First-principles data

Q: What does PBEsol give for Pt1 Ta1 Ti1 W1 (F-43m, #216)?
A: The volume is 15.8 Å³/atom.

Q: What does r²SCAN give for HgZnSe2 (Pna21)?
A: The hole mass (harmonic mean over directions) is 0.152 m_e and the highest zone-centre vibration of the computed cell is 213.3 cm⁻¹.